First-principles data

We ran r2SCAN+U on Eu3FeO6 (No. 36) and found that its d_NN(Fe–O) is 1.88 Å and its d_NN(Eu–O) is 2.24 Å. We ran r2SCAN+rVV10 on KReH2Cl8 (No. 2) and found that its d_NN(H–Cl) is 1.31 Å, its d_NN(Re–Cl) is 2.29 Å and its d_NN(K–Cl) is 3.35 Å. When Ni7Rh2Cu2 (No. 2) is calculated with r2SCAN, the d_NN(Ni–Ni) is 2.45 Å, the d_NN(Ni–Cu) is 2.47 Å and the d_NN(Ni–Rh) is 2.52 Å. We ran r2SCAN on Nb2Rh9Cu (No. 123) and found that its d_NN(Nb–Rh) is 2.68 Å, its d_NN(Rh–Cu) is 2.69 Å and its d_NN(Rh–Rh) is 2.69 Å. We ran r2SCAN on Sc4ZnC2Sb (No. 187) and found that its d_NN(Sc–C) is 2.28 Å, its d_NN(Sc–Zn) is 2.99 Å and its d_NN(Sc–Sb) is 3.08 Å. We ran r2SCAN+U on CoAu2InO6 (No. 15) and found that its d_NN(Co–O) is 1.90 Å, its d_NN(Au–O) is 1.98 Å and its d_NN(In–O) is 2.15 Å. We ran r2SCAN on NiAuGa (No. 63) and found that its d_NN(Ni–Ga) is 2.45 Å and its d_NN(Ni–Au) is 2.69 Å. When C7H14O6P2 (No. 15) is calculated with r2SCAN+rVV10, the d_NN(C–H) is 1.09 Å, the d_NN(C–O) is 1.45 Å, the d_NN(P–O) is 1.48 Å and the d_NN(C–C) is 1.53 Å.